Calculated properties

Formula  Space group  Case  Theory  Result
YH2S2Cl  P21/m  -  AM05  average volume per atom 18.3 Å³ per atom
AuSiAs  R3m  +3% uniaxial deformation along [11-20]  r2SCAN  average transverse strain -0.434 %
Ruddlesden-Popper Ba2ZrO4  I4/mmm  -  r2SCAN+D3(BJ)  static dielectric constant 33.5
Ga2Se2Te  I41md  -0.5% uniaxial deformation along [001]  r2SCAN  static dielectric constant 8.8